Computed values

1. Zr3NbRu4 (Pmmm): r²SCAN absorption cross section per unit volume of a small sphere in water from 400 to 700 nm 9.3 μm²/μm³, absorption cross section per unit volume of a small sphere in water from 700 to 1350 nm 4.7 μm²/μm³
2. Ni3Pd3Ti2 (Pmmm): r²SCAN absorption cross section per unit volume of a small sphere in water from 400 to 700 nm 7.4 μm²/μm³, absorption cross section per unit volume of a small sphere in water from 700 to 1350 nm 1.6 μm²/μm³
3. AuNaSn (Pnma): r²SCAN absorption cross section per unit volume of a small sphere in water from 400 to 700 nm 19 μm²/μm³, absorption cross section per unit volume of a small sphere in water from 700 to 1350 nm 5.4 μm²/μm³
4. AgAl3In4Sr2 (P-4m2): r²SCAN absorption cross section per unit volume of a small sphere in water from 400 to 700 nm 11 μm²/μm³, absorption cross section per unit volume of a small sphere in water from 700 to 1350 nm 5.2 μm²/μm³
5. Ag2Cl5I2 (C2/m): r2SCAN+rVV10 absorption cross section per unit volume of a small sphere in water from 400 to 700 nm 8.7 μm²/μm³, absorption cross section per unit volume of a small sphere in water from 700 to 1350 nm 13 μm²/μm³
6. Mg3Rh4Sn (R-3m): r²SCAN absorption cross section per unit volume of a small sphere in water from 400 to 700 nm 21 μm²/μm³, absorption cross section per unit volume of a small sphere in water from 700 to 1350 nm 6.6 μm²/μm³
7. GeIr2LaP (P4/nmm): r²SCAN absorption cross section per unit volume of a small sphere in water from 400 to 700 nm 15 μm²/μm³, absorption cross section per unit volume of a small sphere in water from 700 to 1350 nm 6.2 μm²/μm³
8. Mg2PdAl6 (P-3m1): r²SCAN absorption cross section per unit volume of a small sphere in water from 400 to 700 nm 8.9 μm²/μm³, absorption cross section per unit volume of a small sphere in water from 700 to 1350 nm 2.8 μm²/μm³
9. Ga2Pd5Y (I4/mmm): r²SCAN absorption cross section per unit volume of a small sphere in water from 400 to 700 nm 13 μm²/μm³, absorption cross section per unit volume of a small sphere in water from 700 to 1350 nm 5.6 μm²/μm³
10. RhAl2 (Fd-3m): r²SCAN absorption cross section per unit volume of a small sphere in water from 400 to 700 nm 15 μm²/μm³, absorption cross section per unit volume of a small sphere in water from 700 to 1350 nm 5.6 μm²/μm³
11. CoGe4 (I4/mmm): r²SCAN absorption cross section per unit volume of a small sphere in water from 400 to 700 nm 9.5 μm²/μm³, absorption cross section per unit volume of a small sphere in water from 700 to 1350 nm 4.4 μm²/μm³
12. Sc4GaSnC2 (P-6m2): r²SCAN absorption cross section per unit volume of a small sphere in water from 400 to 700 nm 20 μm²/μm³, absorption cross section per unit volume of a small sphere in water from 700 to 1350 nm 5.6 μm²/μm³